First-principles data

A Zn-on-Ga substitution neighboring an interstitial F atom in wurtzite GaN (ground-state configuration in each charge state) was studied in HSE06 (remark: not checked against measurements), where its lowest principal value of the elastic dipole (positive if it expands the crystal) (charge 0) equals 9.9 eV, its middle principal value of the elastic dipole (positive if it expands the crystal) (charge 0) equals 12.1 eV and its highest principal value of the elastic dipole (positive if it expands the crystal) (charge 0) equals 22.0 eV. Within HSE06, a N-on-O substitution neighboring a Zn-on-Ga substitution in beta-Ga2O3 in #12 (ground-state configuration in each charge state) (remark: the pair may not be bound; not checked against measurements) is found to have a lowest principal value of the elastic dipole (positive if it expands the crystal) (charge -2, Fermi level at the valence band top) of 8.9 eV, a middle principal value of the elastic dipole (positive if it expands the crystal) (charge -2, Fermi level at the valence band top) of 10.6 eV and a highest principal value of the elastic dipole (positive if it expands the crystal) (charge -2, Fermi level at the valence band top) of 11.0 eV.